Computed values

When Ge2ClF4 in P1 is calculated with r2SCAN meta-GGA, the formation energy is -2.03 eV/atom.
We ran r2SCAN shifted to the HSE06 gap+SOC on tetragonal AgI in P4/nmm and found that its refractive index at 589 nm (across c) is 2.44 and its refractive index at 589 nm (along c) is 2.50. In the lab, AgI (iodyrite, P63mc) shows a refractive index of 2.21 (single crystal, at 589 nm, in the basal plane). In the lab, AgI (phase not stated) shows a refractive index of 2.2 (at 659 nm, along c).
When monoclinic Hf1 I2 S2 in C2/m is calculated with r2SCAN+rVV10, the hole mass (at 9° from a) is 1.7 m_e, the hole mass (at 9° from the normal to the ab plane) is 3.0 m_e and the hole mass (along b) is 6.7 m_e.
When tetragonal Er1 Pd2 Si2 in I4/mmm is calculated with r2SCAN meta-GGA, the electrons per atom (filled shells, Er 5d) is 2.1, the band centre from the Fermi level (filled shells, Er 5d) is -2.78 eV, the electrons per atom (filled shells, Pd 4d) is 9.3, the band centre from the Fermi level (filled shells, Pd 4d) is -4.02 eV, the electrons per atom (filled shells, Si 3p) is 3.0 and the band centre from the Fermi level (filled shells, Si 3p) is -3.78 eV.
When La3Pd4Zn2 in C2/m is calculated with r2SCAN meta-GGA, the electrons per atom (filled shells, Zn 3d) is 10 and the band centre from the Fermi level (filled shells, Zn 3d) is -7.29 eV.
When cubic Cl6 Li1 Rb2 Y1 in Fm3̄m is calculated with r2SCAN+rVV10, the formation energy is -2.48 eV/atom.
When Sc4Ru2ZnSn in R-3m is calculated with r2SCAN meta-GGA, the nearest neighbours (Sc–Zn) is 2.76 Å, the nearest neighbours (Sc–Ru) is 2.79 Å and the nearest neighbours (Sc–Sn) is 2.90 Å.
We ran r2SCAN meta-GGA on trigonal Bi1 Ca1 O6 Ru1 in P3̄1c and found that its field gradient Vzz (Ca) is -0.29 ×10²¹ V/m², its field gradient's asymmetry (Ca) is 0.62, its quadrupole coupling size (Ca) is 0.283 MHz, its highest NQR line (Ca) is 0.058 MHz, its field gradient Vzz (Bi) is 17.0 ×10²¹ V/m² and its field gradient's asymmetry (Bi) is 0.12.
When orthorhombic Ir1 Mn3 V4 in Pmmm is calculated with r2SCAN meta-GGA, the mean Bader basin volume (V) is 11.1 Å³, the mean Bader basin volume (Mn) is 14.6 Å³ and the mean Bader basin volume (Ir) is 21.2 Å³.
When triclinic Ag1 F12 Ta2 in P1̄ is calculated with r2SCAN+rVV10, the electron density of states mass is 21 m_e, the effective density of conduction states at 300 K is 2.4e+21 per cm³, the distance to the next conduction band of its spin is 4.21 eV, the distance to the conduction bottom of the other spin is 4.23 eV, the hole mass is 35 m_e and the hole mass within layers is 24 m_e.
When LaGaSnGe in Pmmm is calculated with r2SCAN meta-GGA, the calculated band gap with spin-orbit coupling is 0.00 eV.
We ran r2SCAN+rVV10 shifted to the HSE06 gap on monoclinic I6 Pu1 Y1 in C2 and found that its refractive index at 589 nm (nearly perpendicular to the ab plane) is 2.01, its refractive index at 589 nm (at 6° from a) is 2.06 and its refractive index at 589 nm (along b) is 2.06.